Simulation summary

Calculations on a neutral N-on-C antisite defect in tetragonal Zr2CN in P4/mmm (32 atoms per supercell) with r2SCAN+SOC yield a DOS near EF (about ±0.4 eV) of 0.252 states/eV per atom.

Calculations on trigonal platinum diarsenide(11-20) in P-3m1 (film 9.0 angstroms in thickness) with DFT-PBE yield a surface energy of 0.73 J/m2.

Calculations on tetragonal Sr2Pb3(100) in P4/mbm (film 8.4 angstroms in thickness) with DFT-PBE yield a mean nearest-neighbour (NN) spacing of 3.276 Å, a z_max − z_min of the slab's atomic positions of 6.775 Å and a shortest interatomic distance d_min of 3.106 Å.

With DFT-PBE, we obtain for the (010) surface of Si2P2O in Cmc21 (12.7 Å film) a surface energy of 0.73 J/m2.

Calculations on the (10-10) surface of Al2Cu in P-3m1 (7.4 Å film) with DFT-PBEsol yield a work function φ of 4.15 eV.

Calculations on the (100) surface of orthorhombic Cu2GeSe3 in Imm2 (7.9 Å film) with DFT-PBEsol yield a work function φ of 5.07 eV.

Calculations on trigonal ordered Zr0.75Ti0.25Re2 in P3m1 with AM05 yield a DOS near EF (about ±0.4 eV) of 0.997 states/eV per atom.

Calculations on a S-on-P substitution (next to 3 Mo, 1 Ta and 2 W) in orthorhombic TaWMo2P4 in Amm2 (12.5% S substitution) with DFT-r2SCAN yield a DOS near EF (about ±0.4 eV) of 0.448 states/eV per atom.

With DFT-PBE, we obtain for L10 NiCu(101) (film 10.0 angstroms in thickness) (remark: doubtful) a DOS near EF (about ±0.2 eV) of 1.273 states/eV per atom.

Calculations on tetragonal BaSrZrTiO6 in I-4 with DFT-PBE (remark: doubtful: the cell and its end members may not have kept one structure) yield a mixing energy relative to BaSrZr2O6 and BaSrTi2O6 in the I-42m structure of 4.590 meV/atom.

With DFT-PBE, we obtain for the (010) surface of NbW in Cmmm (6.7 Å film) a DOS near EF (about ±0.2 eV) of 0.976 states/eV per atom.

With DFT-PBE, we obtain for monoclinic CrMnAlSb(001) in P21 (film 9.9 angstroms in thickness) a work function φ of 4.17 eV.

With DFT-PBE, we obtain for hexagonal Ni2AsI(11-20) in P-6m2 (film 7.5 angstroms in thickness) a mean nearest-neighbour (NN) spacing of 2.409 Å, a z_max − z_min of the slab's atomic positions of 6.334 Å and a shortest interatomic distance d_min of 2.299 Å.

With rVV10+SOC, we obtain for D022 niobium trialuminide(100) (film 3.8 angstroms in thickness) a work function φ of 4.24 eV.

With DFT-PBEsol, we obtain for Sc3B5AsP7 in Pm a ρ_calc of 3.348 g/cm3, a mean nearest-neighbour (NN) spacing of 2.052 Å, an a-axis lattice constant of 5.472 Å, a b of 3.255 Å, a lattice constant c of 13.55 Å and a conventional-cell β of 98.90 degrees.

With DFT-PBEsol, we obtain for a Pb-on-In substitution in orthorhombic In2AlGaAs3Sb in Pmm2 (1/8 substitution) (remark: doubtful) an energy of substitution of 1.20 eV.

Calculations on Ga3AlAs2PSb in Pm with DFT-PBEsol yield a modulus of rigidity (Hill average) of 40.50 GPa, an E_Hill of 101.4 GPa, a highest Γ-point phonon frequency of the simulation cell of 397.1 cm-1 and a mixing energy relative to Ga3AlAs3Sb and Ga3AlP3Sb in the Pmm2 structure of 5.413 meV/atom.

Calculations on orthorhombic ordered AuBr0.25Cl0.75 in Imm2 with DFT-PBE yield an electron effective mass of 1.20 mₑ.

With PET-OMat-S (machine-learned potential), we obtain for monoclinic AgInSn in Cm (remark: without LO-TO splitting) a top zone-centre optical mode of 97 cm-1.

With DFT-PBEsol, we obtain for an Au-on-Mg substitution in orthorhombic Mg2Ag5 in Immm (25% Au substitution) an a-axis lattice constant of 2.950 Å, a b of 3.979 Å, a lattice constant c of 20.32 Å, a ⟨d⟩ from the doped site to its 12 NNs of 2.908 Å and a relative change in volume per atom of -2.124 %.

With DFT (LDA), we obtain for Sb substituting for Sn in TiSnSe4 in P2/m (1 in 4) a DOS near EF (about ±0.4 eV) of 0.348 states/eV per atom.

Calculations on cubic Pb3SiGe4 in P-43m with PET-OMAD-S (machine-learned potential) yield a bulk modulus B of 46 GPa.

Calculations on monoclinic Hf4Zr3IrSi8 in Pm with PET-OMat-S (machine-learned potential) yield an elastic Debye temperature θD of 377.7 K.

Calculations on the (100) surface of ZrO2 in Pca21 (7.9 Å film) with PBE0@PBE yield an ionization potential (IP) of 8.92 eV.